* Ag₄Al₃ (Immm, orthorhombic), (100)-oriented surface, 6.1 Å slab: DFT (PBEsol) work function φ 4.2 eV
* Ni₂Cu₇ (P3̄1m, trigonal), (101̄0)-oriented surface, 3.7 Å slab: r2SCAN+rVV10 surface energy σ 2.3 J m⁻²
* Ru₇B₃ (P6₃mc, hexagonal), Cd dopant on a Ru site (Cd_Ru) (site 1 of 3), 1 of 28 replaced: HSE06 hybrid DFT near-Fermi-level density of states (DOS, window half-width ≈ 0.4 eV) 0.578 states/eV per atom
* Nb3VRh4In2 (Amm2): HISS theoretical electronic band gap 0.0 eV
* Ca₄PdO₆ (R3̄c, rhombohedral), La dopant on a Ca site (La_Ca) (6-fold site), 1 of 16 replaced: r2SCAN meta-GGA net spin magnetic moment per cell 1 μB, maximum atom-resolved spin moment 0.266 μB
* SnPtO₄ (Cmmm, orthorhombic): MACE-MPA-0 (machine-learned potential) frequency of the lowest Γ-point optical mode (negative values denote imaginary frequencies) 46.89 cm^-1
* TaSn₂ (P6₂22, hexagonal), (0001)-oriented surface, 9.8 Å slab: HSE06 hybrid DFT near-Fermi-level density of states (DOS, window half-width ≈ 0.2 eV) 0.754 states/eV per atom
* CaMg₂AsSb (P3m1, trigonal), neutral Mg interstitial (Mgᵢ), 45 atoms/cell: LAK theoretical widest DOS gap near the Fermi level E_F 0.809 eV, theoretical E_gap (HOMO-LUMO) 0.268 eV
* chalcopyrite CdGeAs2 (I-42d), Ga substituting for Cd, 1 in 8: N12 energy of substitution 0.1 eV
* Cd₃HgS₃Se (Cm, monoclinic), (010)-oriented surface, 6.3 Å slab: HSE06 hybrid DFT surface energy σ 0.3 J m⁻²
* In₄AlPSb₄ (Imm2, orthorhombic): HLE17 near-Fermi-level density of states (DOS, window half-width ≈ 0.2 eV) 0.013 states/eV per atom
* ordered Ba₀.₂₅Sr₀.₇₅S (Cmmm, orthorhombic), Se dopant on a S site (Se_S) (next to 2 Ba and 4 Sr), 1 of 16 replaced: r2SCAN meta-GGA lattice constant a 8.718 Å, lattice constant b 12.31 Å, cell parameter along the c axis 4.353 Å, mean dopant-site bond length (CN = 6) 3.128 Å, volumetric strain based on volume per atom 0.757 %
* Mn₄SnO₈ (C2/m, monoclinic), neutral missing O atom (v_O) (site 1 of 3), 26 atoms/cell: r2SCAN meta-GGA (remark: not the ground state) average outward movement of the atoms coordinating the defect site -0.087 Å, largest host-atom relaxation distance 0.291 Å
* ScBi₂SbSe₆ (Cm, monoclinic): HISS theoretical lowest direct band-gap energy E_dir 1.786 eV, directionally averaged hole effective mass (harmonic mean) 0.659 m_e
* Sb₂S₂Se (C2/m, monoclinic), Cl dopant on a S site (Cl_S) (3-fold site), 1 of 12 replaced: rev-vdW-DF2 (remark: doubtful: it includes the strain energy of another functional's geometry) energy of substitution 0.0 eV
* Os₃O₆Br₅Cl (Fmm2, orthorhombic): MS-PBEl (remark: doubtful: it includes the strain energy of another functional's geometry) formation energy per atom -0.4 eV atom⁻¹
* TaCl₄ (C2/m, monoclinic), neutral missing Cl atom (v_Cl) (site 2 of 3), 40 atoms/cell: r2SCAN+D3(BJ) average outward movement of the atoms coordinating the defect site 0.231 Å, largest host-atom relaxation distance 0.431 Å
* Sr3Zn8Ga3 (P-1), neutral Zn interstitial, 28-atom cell: HSE06 hybrid DFT near-Fermi-level density of states (DOS, window half-width ≈ 0.4 eV) 0.327 states/eV per atom
* TiTaNbRu₃ (P4mm, tetragonal), (110)-oriented surface, 4.3 Å slab: r2SCAN+SOC near-Fermi-level density of states (DOS, window half-width ≈ 0.2 eV) 0.773 states/eV per atom
* TiV₂Sn (P4₂/mmc, tetragonal), neutral vanadium antisite on the Ti site, 32-atom supercell, referenced to the pure elements: r2SCAN+D3(BJ)+SOC formation energy E_f 0.1 eV
* Pt₉Sn₂Bi (P4/mmm, tetragonal), neutral Sn antisite on the Pt site (Sn_Pt) (site 3 of 4), 24-atom supercell, referenced to the pure elements: optB88-vdW (remark: doubtful: it includes the strain energy of another functional's geometry) formation energy E_f 2.8 eV
* Rh₄Sn₅ (Fmmm, orthorhombic), neutral Sn antisite on the Rh site (Sn_Rh) (site 3 of 3), 36-atom supercell, Rh-rich conditions: MACE-MPA-0 (machine-learned potential) formation energy E_f 2.3 eV
* Ca₃MnN₃ (Cmcm, orthorhombic), neutral missing N atom (v_N) (6-fold site), 56 atoms/cell: HISS theoretical widest DOS gap near the Fermi level E_F 0.605 eV, theoretical E_gap (HOMO-LUMO) 0.605 eV, maximum atom-resolved spin moment 3.023 μB
* ScPoBr (Pmmn, orthorhombic): BEEF-vdW frequency of the lowest Γ-point optical mode (negative values denote imaginary frequencies) 39.42 cm^-1
* Mn4AuSiC2 (P-6m2), neutral Si-on-Au antisite, 32-atom cell: PBEsol+DMFT largest paramagnetic-state d-shell local moment at long times 2.426 μB, highest instantaneous on-site magnetic moment of the d electrons 2.875 μB
* SrIrO4 (C2/c): r2SCAN meta-GGA near-Fermi-level density of states (DOS, window half-width ≈ 0.4 eV) 0.717 states/eV per atom
* BiSbSTe₂ (Cm, monoclinic): PET-OMat-S+D3(BJ) (machine-learned potential) V/N 30 Å³/atom
* Co₄Pt₃Pd₂Ni (P4/mmm, tetragonal): r2SCAN meta-GGA frequency of the lowest Γ-point optical mode (negative values denote imaginary frequencies) 45.49 cm^-1
* TlCoCl3 (P63/mmc): DFT (PBEsol) near-Fermi-level density of states (DOS, window half-width ≈ 0.4 eV) 0.703 states/eV per atom, spin polarisation in the vicinity of the Fermi level -70.32 %, maximum atom-resolved spin moment 2.431 μB
* CrPt2Ni (I-4m2): r2SCAN meta-GGA near-Fermi-level density of states (DOS, window half-width ≈ 0.4 eV) 1.017 states/eV per atom, spin polarisation in the vicinity of the Fermi level -14.73 %, maximum atom-resolved spin moment 3.010 μB
* In₂Ga₂AlSb₅ (I4̄m2, tetragonal), (100)-oriented surface, 6.7 Å slab: HSE12s (remark: doubtful: it includes the strain energy of another functional's geometry) surface energy σ 0.5 J m⁻²
* In₄Hf₂SnO₁₂ (P1, triclinic): r2SCAN meta-GGA (remark: doubtful) directionally averaged hole effective mass (harmonic mean) 2.728 m_e